DFT results

| compound | space group | system | method | remark | result |
|---|---|---|---|---|---|
| GaSnO₃ | P3̄1m | - | DD-r2SCANH | - | calculated smallest valence-to-conduction band gap at the same k-point 3.742 eV |
| BaSbAs₂ | C2/m | at 4 GPa | r2SCAN+D3(BJ) | - | electronic density of states near the Fermi level (within about 0.2 eV) 0.088 states/eV per atom |
| CoIrSi₄ | P4/mmm | - | DFT (PBEsol) | without LO-TO splitting | highest optical phonon frequency at Γ 412 cm^-1 |
| SrPdNiGa₅ | Imm2 | +4.5% shear strain between [100] and [001] | PET-OMat-S (machine-learned potential) | - | strain energy Es 3.476 meV per atom; shearing stress 1.338 GPa |
| Zr2Ta2C3 | C2/m | +1.5% shear strain between [001] and [010] | DFT (PBEsol) | - | electronic density of states near the Fermi level (within about 0.2 eV) 0.288 states/eV per atom; strain energy Es 1.543 meV per atom; shearing stress 2.461 GPa |
| PtNi3Ge4 | Pm | - | r2SCAN meta-GGA | - | minimum distance from Pt to its nearest neighbors 2.432 Å; maximum first-shell Pt–neighbour separation r_max 2.898 Å |
| K₅AgO₂Se | P4/mmm | -1% uniaxial strain along [001] | r2SCAN+rVV10 | - | calculated band gap Eg 1.73 eV |
| CrRh₄RuAl₂ | P4/mmm | - | DFT-LDA | - | electronic density of states near the Fermi level (within about 0.2 eV) 0.884 states/eV per atom; spin polarization near the Fermi level 5.81 %; maximum site-projected spin moment 1.750 Bohr magnetons |